DFT results

When wurtzite Al₀.₇₅Sc₀.₂₅N co-doped with 4.17% C and 4.17% O on the anion sublattice (stress-free, one quasi-random Al36Sc12C2N44O2 cell, uniform polarization reversal through the layered hexagonal structure) is calculated with GGA-PBEsol (remark: not checked against measurements), the energy barrier to polarisation reversal, ΔE_b is 81.5 meV per formula unit, the ΔE between final and initial polarization states, E_final − E_initial, with dopants kept on their original sites is 3.4 meV per formula unit and the half the switched polarization along c is 108.0 μC/cm².
When polar Pca2₁ orthorhombic ZrO₂ ((101) film at -1% biaxial strain, uniform polarization reversal with oxygen crossing the cation planes, through Pbcm) is calculated with DFT-LDA (remark: not checked against measurements), the energy barrier to polarisation reversal, ΔE_b is 123.0 meV per formula unit and the half the switched polarization along c is 65.0 μC/cm².
We ran r²SCAN+rVV10 on wurtzite AlN with Li on 12.5% of the cation sites and Si on 25% of the cation sites (stress-free, one quasi-random Al30Si12Li6N48 cell, lowest unconstrained path found for polarization reversal in 48 formula units) (remark: not checked against measurements) and found that its energy barrier to polarisation reversal, ΔE_b is 87.5 meV per formula unit.
We ran DFT-LDA on wurtzite-structure ZnO with 25% of its cation sites occupied by Be ((0001) film at -3% biaxial strain, one quasi-random Zn36Be12O48 cell, lowest unconstrained path found for polarization reversal in 48 formula units) (remark: not checked against measurements) and found that its energy barrier to polarisation reversal, ΔE_b is 55.0 meV per formula unit.
We ran HSE06 on r²SCAN+rVV10 geometries on polar Pca2₁ Hf₀.₅Zr₀.₅O₂ with cation-site La and anion-site F fractions of 3.12% and 1.56% respectively (stress-free, one quasi-random Zr16Hf15LaO63F cell, uniform polarization reversal with the polar and spacer layers swapping roles) (remark: not checked against measurements; may be too low, as this method's own top may lie elsewhere; another path to the same state is lower) and found that its energy barrier to polarisation reversal, ΔE_b is 46.1 meV per formula unit.
We ran r²SCAN+rVV10 on wurtzite GaN with Zn on 25% of the cation sites and Ge on 25% of the cation sites (stress-free, one quasi-random Ga24Zn12Ge12N48 cell, uniform polarization reversal through the layered hexagonal structure) (remark: not checked against measurements) and found that its energy barrier to polarisation reversal, ΔE_b is 457.6 meV per formula unit, its ΔE between final and initial polarization states, E_final − E_initial, with dopants kept on their original sites is 9.4 meV per formula unit and its half the switched polarization along c is 134.5 μC/cm².
We ran DFT-LDA on polar Pca2₁ ZrO₂ with cation-site Al and anion-site H fractions of 6.25% and 3.12% respectively (stress-free, one quasi-random Zr30Al2O62H2 cell, uniform polarization reversal with the polar and spacer layers swapping roles) (remark: not checked against measurements) and found that its energy barrier to polarisation reversal, ΔE_b is 39.7 meV per formula unit, its ΔE between final and initial polarization states, E_final − E_initial, with dopants kept on their original sites is 31.5 meV per formula unit and its half the switched polarization along c is 49.6 μC/cm².
We ran HSE06 on r²SCAN+rVV10 geometries on polar orthorhombic (Pca21) ZrO2 with Ga on 6.25% of the cation sites and compensating vacancies on 1.56% of the O sites ((111) film at 0% biaxial strain, one quasi-random Zr30Ga2O63 cell, uniform polarization reversal with oxygen crossing the cation planes, through Pbcm) (remark: not checked against measurements) and found that its energy barrier to polarisation reversal, ΔE_b is 159.1 meV per formula unit.
We ran DFT-LDA on Mg/Zr co-substituted wurtzite-type AlN with cation fractions x_Mg = 25% and x_Zr = 25% and the dopants successively filling adjacent cation planes normal to [0001] (stress-free, Al24Mg12Zr12N48 cell, uniform polarization reversal through the layered hexagonal structure) (remark: not checked against measurements) and found that its energy barrier to polarisation reversal, ΔE_b is 35.3 meV per formula unit, its ΔE between final and initial polarization states, E_final − E_initial, with dopants kept on their original sites is 0.0 meV per formula unit and its half the switched polarization along c is 117.9 μC/cm².
When Pca21-phase ZrO₂ with calcium on 3.12% of its cation sites, 1.56% of its O sites vacant to compensate and a further 3.12% vacant without compensation (stress-free, one quasi-random Zr31CaO61 cell, uniform polarization reversal with the polar and spacer layers swapping roles) is calculated with r²SCAN (remark: not checked against measurements; an electronic state is unsure), the energy barrier to polarisation reversal, ΔE_b is 36.4 meV per formula unit, the ΔE between final and initial polarization states, E_final − E_initial, with dopants kept on their original sites is 27.8 meV per formula unit and the half the switched polarization along c is 48.3 μC/cm².
When polar orthorhombic (Pca21) HfO₂ with Y on 6.25% of the cation sites and V on 6.25% of the cation sites (stress-free, one quasi-random Hf28Y2V2O64 cell, lowest unconstrained path found for polarization reversal in 32 formula units) is calculated with GGA-PBEsol (remark: not checked against measurements; the saddle is unconfirmed), the energy barrier to polarisation reversal, ΔE_b is 16.8 meV per formula unit.
When polar Pca2₁ orthorhombic Hf₀.₅Zr₀.₅O₂ ((101) film at 0% biaxial strain, one quasi-random Hf16Zr16O64 cell, uniform polarization reversal with the polar and spacer layers swapping roles) is calculated with r²SCAN (remark: not checked against measurements; another path to the same state is lower), the energy barrier to polarisation reversal, ΔE_b is 55.8 meV per formula unit.
We ran r²SCAN on wurtzite-structure GaN with 33.3% of its cation sites occupied by Gd ((0001) film at +3% biaxial strain, one quasi-random Ga32Gd16N48 cell, lowest unconstrained path found for polarization reversal in 48 formula units) (remark: not checked against measurements) and found that its energy barrier to polarisation reversal, ΔE_b is 44.3 meV per formula unit.
We ran r²SCAN+rVV10 on wurtzite GaN with 16.7% Be and 16.7% Hf on the cation sublattice (stress-free, one quasi-random Ga32Be8Hf8N48 cell, lowest unconstrained path found for polarization reversal in 48 formula units) (remark: not checked against measurements) and found that its energy barrier to polarisation reversal, ΔE_b is 73.7 meV per formula unit.
We ran r²SCAN+rVV10 on wurtzite AlN with 16.7% Mg and 16.7% Si on the cation sublattice ((0001) film at +2% biaxial strain, one quasi-random Al32Mg8Si8N48 cell, uniform polarization reversal through the layered hexagonal structure) (remark: not checked against measurements) and found that its energy barrier to polarisation reversal, ΔE_b is 298.9 meV per formula unit, its ΔE between final and initial polarization states, E_final − E_initial, with dopants kept on their original sites is 1.1 meV per formula unit and its half the switched polarization along c is 125.1 μC/cm².
We ran HSE06 on r²SCAN+rVV10 geometries on polar orthorhombic (Pca21) Hf₀.₅Zr₀.₅O₂ with Ge on 3.12% of the cation sites and Ti on 3.12% of the cation sites (stress-free, one quasi-random Hf15Zr15GeTiO64 cell, lowest unconstrained path found for polarization reversal in 32 formula units) (remark: not checked against measurements; may be too low; the saddle is unconfirmed) and found that its energy barrier to polarisation reversal, ΔE_b is 21.5 meV per formula unit.
We ran r²SCAN+rVV10 on polar o-HfO₂ with 12.5% of the cations replaced by Ti ((001) film at -2% biaxial strain, one quasi-random Hf28Ti4O64 cell, uniform polarization reversal through the tetragonal structure) (remark: not checked against measurements; the tetragonal structure is distorted) and found that its energy barrier to polarisation reversal, ΔE_b is 97.2 meV per formula unit, its ΔE between final and initial polarization states, E_final − E_initial, with dopants kept on their original sites is 1.9 meV per formula unit and its half the switched polarization along c is 62.9 μC/cm².
We ran DFT-LDA on wurtzite GaN with 16.7% Ca and 16.7% Hf on the cation sublattice ((0001) film at +2% biaxial strain, one quasi-random Ga32Ca8Hf8N48 cell, lowest unconstrained path found for polarization reversal in 48 formula units) (remark: not checked against measurements) and found that its energy barrier to polarisation reversal, ΔE_b is 60.4 meV per formula unit.
We ran DFT-LDA on strontium-doped Hf₀.₅Zr₀.₅O₂ in the polar Pca2_1 phase, Sr on 3.12% of cation sites with compensating V_O on 1.56% of O sites ((001) film at 0% biaxial strain, one quasi-random Zr16Hf15SrO63 cell, uniform polarization reversal with oxygen crossing the cation planes, through Pbcm) (remark: not checked against measurements) and found that its energy barrier to polarisation reversal, ΔE_b is 147.1 meV per formula unit, its ΔE between final and initial polarization states, E_final − E_initial, with dopants kept on their original sites is 0.5 meV per formula unit and its half the switched polarization along c is 65.0 μC/cm².
When wurtzite GaN with 25% Be and 25% Zr on the cation sublattice (stress-free, one quasi-random Ga24Be12Zr12N48 cell, lowest unconstrained path found for polarization reversal in 48 formula units) is calculated with r²SCAN (remark: not checked against measurements), the energy barrier to polarisation reversal, ΔE_b is 60.3 meV per formula unit.
When polar orthorhombic (Pca21) HfO₂ with Ba on 6.25% of the cation sites and W on 6.25% of the cation sites (stress-free, one quasi-random Hf28Ba2W2O64 cell, uniform polarization reversal with oxygen crossing the cation planes, through Pbcm) is calculated with DFT-LDA (remark: not checked against measurements), the energy barrier to polarisation reversal, ΔE_b is 127.6 meV per formula unit, the ΔE between final and initial polarization states, E_final − E_initial, with dopants kept on their original sites is 1.6 meV per formula unit and the half the switched polarization along c is 70.2 μC/cm².
We ran r²SCAN on polar Pca2₁ ZrO₂ with cation-site Nb and anion-site N fractions of 6.25% and 3.12% respectively (stress-free, one quasi-random Zr30Nb2O62N2 cell, uniform polarization reversal through the tetragonal structure) (remark: not checked against measurements) and found that its energy barrier to polarisation reversal, ΔE_b is 35.0 meV per formula unit, its ΔE between final and initial polarization states, E_final − E_initial, with dopants kept on their original sites is -0.2 meV per formula unit and its half the switched polarization along c is 50.7 μC/cm².
We ran r²SCAN on terbium-doped Hf₀.₅Zr₀.₅O₂ in the polar Pca2_1 phase, Tb on 6.25% of cation sites with compensating V_O on 1.56% of O sites (stress-free, one quasi-random Hf15Zr15Tb2O63 cell, uniform polarization reversal with the polar and spacer layers swapping roles) (remark: not checked against measurements) and found that its energy barrier to polarisation reversal, ΔE_b is 47.9 meV per formula unit, its ΔE between final and initial polarization states, E_final − E_initial, with dopants kept on their original sites is 16.9 meV per formula unit and its half the switched polarization along c is 46.4 μC/cm².
We ran r²SCAN on wurtzite-structure GaN with 33.3% of its cation sites occupied by Lu ((0001) film at -3% biaxial strain, one quasi-random Ga32Lu16N48 cell, uniform polarization reversal through the layered hexagonal structure) (remark: not checked against measurements) and found that its energy barrier to polarisation reversal, ΔE_b is 466.5 meV per formula unit, its ΔE between final and initial polarization states, E_final − E_initial, with dopants kept on their original sites is 2.9 meV per formula unit and its half the switched polarization along c is 125.7 μC/cm².
When wurtzite AlN with 4.17% Ca and 4.17% Sn on the cation sublattice (stress-free, one quasi-random Al44Ca2Sn2N48 cell, lowest unconstrained path found for polarization reversal in 48 formula units) is calculated with r²SCAN (remark: not checked against measurements), the energy barrier to polarisation reversal, ΔE_b is 81.1 meV per formula unit.
We ran DFT-LDA on wurtzite GaN with 8.33% Zn and 8.33% Ti on the cation sublattice ((0001) film at +2% biaxial strain, one quasi-random Ga40Zn4Ti4N48 cell, uniform polarization reversal through the layered hexagonal structure) (remark: not checked against measurements) and found that its energy barrier to polarisation reversal, ΔE_b is 365.0 meV per formula unit, its ΔE between final and initial polarization states, E_final − E_initial, with dopants kept on their original sites is 0.5 meV per formula unit and its half the switched polarization along c is 126.2 μC/cm².
We ran r²SCAN on polar orthorhombic (Pca21) HfO2 with Y on 12.5% of the cation sites and compensating vacancies on 3.12% of the O sites, with the dopants clustered on neighbouring sites (stress-free, Hf28Y4O62 cell, lowest unconstrained path found for polarization reversal in 32 formula units) (remark: not checked against measurements) and found that its energy barrier to polarisation reversal, ΔE_b is 26.4 meV per formula unit.
When polar orthorhombic (Pca21) ZrO2 with La on 12.5% of the cation sites and Mo on 6.25% of the cation sites (stress-free, one quasi-random Zr26La4Mo2O64 cell, uniform polarization reversal with oxygen crossing the cation planes, through Pbcm) is calculated with r²SCAN (remark: not checked against measurements), the energy barrier to polarisation reversal, ΔE_b is 157.3 meV per formula unit, the ΔE between final and initial polarization states, E_final − E_initial, with dopants kept on their original sites is -0.6 meV per formula unit and the half the switched polarization along c is 77.0 μC/cm².
We ran r²SCAN on wurtzite ZnO with Li on 4.17% of the cation sites and compensating vacancies on 2.08% of the O sites (stress-free, one quasi-random Zn46Li2O47 cell, uniform polarization reversal through the layered hexagonal structure) (remark: not checked against measurements) and found that its energy barrier to polarisation reversal, ΔE_b is 98.1 meV per formula unit, its ΔE between final and initial polarization states, E_final − E_initial, with dopants kept on their original sites is 0.4 meV per formula unit and its half the switched polarization along c is 82.0 μC/cm².
When polar orthorhombic (Pca21) Hf0.5Zr0.5O2 with Y on 9.38% of the cation sites and V on 9.38% of the cation sites (stress-free, one quasi-random Hf13Zr13Y3V3O64 cell, lowest unconstrained path found for polarization reversal in 32 formula units) is calculated with r²SCAN+rVV10 (remark: not checked against measurements; the polar phase is strongly distorted; the path passes a structure below both polar states), the energy barrier to polarisation reversal, ΔE_b is 15.2 meV per formula unit.
We ran HSE06 on r²SCAN+rVV10 geometries on polar o-ZrO₂ with 6.25% of the cations replaced by Sn ((111) film at +2% biaxial strain, one quasi-random Zr30Sn2O64 cell, lowest unconstrained path found for polarization reversal in 32 formula units) (remark: not checked against measurements; the saddle is unconfirmed) and found that its energy barrier to polarisation reversal, ΔE_b is 16.8 meV per formula unit.
We ran r²SCAN on wurtzite AlN with 16.7% Ca and 16.7% Si on the cation sublattice ((0001) film at +3% biaxial strain, one quasi-random Al32Ca8Si8N48 cell, uniform polarization reversal through the layered hexagonal structure) (remark: not checked against measurements) and found that its energy barrier to polarisation reversal, ΔE_b is 320.2 meV per formula unit, its ΔE between final and initial polarization states, E_final − E_initial, with dopants kept on their original sites is -4.1 meV per formula unit and its half the switched polarization along c is 114.6 μC/cm².